Crystal & Symmetry & System & Functional & Result & experimental value \\
\hline
MgRuCo2C & P4/mmm & - & SevenNet-0 (machine-learned potential) & G_Hill 44.94 GPa; E_VRH 123.6 GPa; C11 239.8 GPa; C12 145.0 GPa; C13 99.50 GPa; C33 325.2 GPa & - \\
Sn7S6Se & R-3 & - & PET-MAD-S 1.6 (machine-learned potential) & G_Hill 24.08 GPa; E_VRH 57.85 GPa; C11 68.95 GPa; C12 15.28 GPa; C13 20.42 GPa; C33 44.38 GPa & - \\
Ag2ZnSnSTe3 & Cm & - & GGA-PBEsol & G_Hill 15.25 GPa; E_VRH 41.54 GPa; Poisson's ratio from the Hill-averaged bulk and shear moduli 0.362; aggregate compressional wave velocity VP 3.460 km s⁻¹; aggregate shear-wave velocity VS 1.608 km s⁻¹; θD from elastic constants 176.1 K & - \\
RbHgBr3 & Pm-3m & - & PET-OMAD-S (machine-learned potential) & G_Hill 9.05 GPa; E_VRH 24.45 GPa; C11 44.61 GPa; C12 18.73 GPa; C44 7.09 GPa; Poisson's ratio from the Hill-averaged bulk and shear moduli 0.351 & - \\
Cd4HgS4Te & Cm & - & SevenNet-0+D3(BJ) (machine-learned potential) & G_Hill 11.68 GPa; E_VRH 32.67 GPa; Poisson's ratio from the Hill-averaged bulk and shear moduli 0.399; aggregate compressional wave velocity VP 3.527 km s⁻¹; aggregate shear-wave velocity VS 1.446 km s⁻¹; θD from elastic constants 162.6 K & - \\
Pd4CoNi4 & I4/mmm & - & SevenNet-0 (machine-learned potential) & G_Hill 58.83 GPa; E_VRH 159.7 GPa; C11 286.6 GPa; C12 112.6 GPa; C13 166.4 GPa; C33 214.7 GPa & - \\
Ba4Fe & Pm-3m & - & MACE-MPA-0 (machine-learned potential) & G_Hill 5.34 GPa; E_VRH 13.93 GPa; C11 22.69 GPa; C12 6.53 GPa; C44 4.02 GPa; Poisson's ratio from the Hill-averaged bulk and shear moduli 0.305 & - \\
PbN3I & P2_1/m & - & GGA-PBEsol & G_Hill 14.21 GPa; E_VRH 37.24 GPa; optical transition energy (median) 4.465 eV; Poisson's ratio from the Hill-averaged bulk and shear moduli 0.310; aggregate compressional wave velocity VP 2.861 km s⁻¹ & - \\
Tl3MnCl5 & I4/mcm & - & r²SCAN & G_Hill 8.64 GPa; E_VRH 22.66 GPa; C11 28.56 GPa; C12 12.21 GPa; C13 17.48 GPa; C33 29.59 GPa & - \\
Sc3HfCd4 & P4/mmm & using the Sc3HfZn4 cell parameters & GGA-PBEsol & G_Hill 45.56 GPa; E_VRH 125.0 GPa; C11 180.2 GPa; C12 151.6 GPa; C13 154.7 GPa; C33 176.3 GPa & - \\
FeCo2Ge & P4/mmm & - & MACE-MPA-0 (machine-learned potential) & G_Hill 74.72 GPa; E_VRH 199.6 GPa; C11 321.3 GPa; C12 94.99 GPa; C13 188.9 GPa; C33 231.4 GPa & - \\
Ni3AgSb2Bi & Cm & - & MACE-MPA-0 (machine-learned potential) & G_Hill 28.06 GPa; E_VRH 75.67 GPa; Poisson's ratio from the Hill-averaged bulk and shear moduli 0.349; aggregate compressional wave velocity VP 3.597 km s⁻¹; aggregate shear-wave velocity VS 1.734 km s⁻¹; θD from elastic constants 218.6 K & - \\
MgZnLa2In2 & Immm & - & PET-MAD-S 1.6 (machine-learned potential) & G_Hill 17.46 GPa; E_VRH 47.25 GPa; Poisson's ratio from the Hill-averaged bulk and shear moduli 0.353; aggregate compressional wave velocity VP 3.539 km s⁻¹; aggregate shear-wave velocity VS 1.688 km s⁻¹; θD from elastic constants 188.5 K & - \\
Cr3Hf2Ta3C8 & P2/m & - & PET-OMat-S (machine-learned potential) & G_Hill 154.9 GPa; E_VRH 384.4 GPa; Poisson's ratio from the Hill-averaged bulk and shear moduli 0.240; aggregate compressional wave velocity VP 6.357 km s⁻¹; aggregate shear-wave velocity VS 3.716 km s⁻¹; θD from elastic constants 557.5 K & - \\
In4PSb3 & I-42m & using the In4AsSb3 cell parameters & r²SCAN & G_Hill 24.35 GPa; E_VRH 61.36 GPa; C11 65.07 GPa; C12 31.74 GPa; C13 31.39 GPa; C33 64.09 GPa & - \\
TiRh & Pmma & - & PET-OMAD-S (machine-learned potential) & G_Hill 34.25 GPa; E_VRH 96.85 GPa; Poisson's ratio from the Hill-averaged bulk and shear moduli 0.414; aggregate compressional wave velocity VP 5.178 km s⁻¹; aggregate shear-wave velocity VS 1.986 km s⁻¹; θD from elastic constants 275.5 K & TiRh (phase not stated): Debye temperature 383 K (calorimetric) \\
Zn5HgTe6 & P1 & - & PET-OMAD-S (machine-learned potential) & G_Hill 22.55 GPa; E_VRH 59.00 GPa; Poisson's ratio from the Hill-averaged bulk and shear moduli 0.308; aggregate compressional wave velocity VP 3.442 km s⁻¹; aggregate shear-wave velocity VS 1.812 km s⁻¹; θD from elastic constants 203.5 K & - \\
Pt2AgIn4 & R-3m & using the Ni2AgIn4 cell parameters & MACE-MPA-0 (machine-learned potential) & G_Hill 13.61 GPa; E_VRH 39.31 GPa; C11 117.6 GPa; C12 110.2 GPa; C13 107.0 GPa; C33 201.8 GPa & - \\
MoRh8 & I4/mmm & - & GFN1-xTB (tight binding) & G_Hill 82.10 GPa; E_VRH 212.8 GPa; C11 292.0 GPa; C12 94.92 GPa; C13 133.8 GPa; C33 254.7 GPa & - \\
WCrNi6 & Pmm2 & - & PET-OMat-S (machine-learned potential) & G_Hill 95.66 GPa; E_VRH 249.3 GPa; highest Γ-point phonon frequency of the simulation cell 302.7 1/cm; Poisson's ratio from the Hill-averaged bulk and shear moduli 0.303; aggregate compressional wave velocity VP 5.629 km s⁻¹; aggregate shear-wave velocity VS 2.993 km s⁻¹ & - \\
HfMo3V2N6 & P3m1 & - & MACE-MPA-0 (machine-learned potential) & G_Hill 150.5 GPa; E_VRH 392.4 GPa; C11 503.6 GPa; C12 214.8 GPa; C13 236.7 GPa; C33 634.4 GPa & - \\
Cd2GeTe4 & I-42m & - & r²SCAN & G_Hill 11.77 GPa; E_VRH 30.50 GPa; C11 38.40 GPa; C12 13.23 GPa; C13 22.07 GPa & - \\
TaCuSi & P6_3/mmc & - & SevenNet-0 (machine-learned potential) & G_Hill 54.59 GPa; E_VRH 150.5 GPa; C11 286.1 GPa; C12 170.5 GPa; C13 183.8 GPa; C33 224.5 GPa & - \\
RbAlAsH & P6_3mc & - & GGA-PBEsol & G_Hill 23.20 GPa; E_VRH 57.26 GPa; C11 78.21 GPa; C12 30.14 GPa; C13 16.74 GPa & - \\
Mn3Co2 & C2/c & - & MEAM (force field) & G_Hill 48.89 GPa; E_VRH 133.6 GPa; Poisson's ratio from the Hill-averaged bulk and shear moduli 0.366; aggregate compressional wave velocity VP 5.351 km s⁻¹; aggregate shear-wave velocity VS 2.458 km s⁻¹; θD from elastic constants 364.2 K & - \\
Pd5PbP & P4/mmm & - & PET-OMAD-S (machine-learned potential) & G_Hill 46.34 GPa; E_VRH 126.6 GPa; C11 216.5 GPa; C12 161.7 GPa; C13 113.0 GPa; C33 217.8 GPa & - \\
CaCuBi & Pnma & - & GGA-PBEsol & G_Hill 30.78 GPa; E_VRH 77.85 GPa; total-energy difference E − E_P63/mmc -1.53 meV per atom; Poisson's ratio from the Hill-averaged bulk and shear moduli 0.265; aggregate compressional wave velocity VP 3.579 km s⁻¹; aggregate shear-wave velocity VS 2.024 km s⁻¹ & - \\
Sc2Ru4GaSn & P4/mmm & - & PET-MAD-S 1.6 (machine-learned potential) & G_Hill 71.99 GPa; E_VRH 188.2 GPa; C11 259.5 GPa; C12 108.0 GPa; C13 116.7 GPa; C33 264.4 GPa & - \\
ZrHgS2 & R-3m & - & PET-OMAD-S (machine-learned potential) & G_Hill 15.41 GPa; E_VRH 38.45 GPa; C11 90.72 GPa; C12 17.10 GPa; C13 4.03 GPa; C33 30.95 GPa & - \\
Hg2Be4S3Se3 & P3m1 & - & MACE-MPA-0+D3(BJ) (machine-learned potential) & G_Hill 33.95 GPa; E_VRH 89.08 GPa; C11 115.7 GPa; C12 53.05 GPa; C13 51.48 GPa; C33 178.7 GPa & - \\
Nb4CdC2As & P-6m2 & - & PET-OMAD-S (machine-learned potential) & G_Hill 75.07 GPa; E_VRH 193.1 GPa; C11 260.6 GPa; C12 89.15 GPa; C13 110.1 GPa; C33 215.6 GPa & - \\
Ge3Si6C & R3m & - & PET-OMAD-S (machine-learned potential) & G_Hill 48.73 GPa; E_VRH 123.8 GPa; C11 151.7 GPa; C12 57.41 GPa; C13 50.08 GPa; C33 194.8 GPa & - \\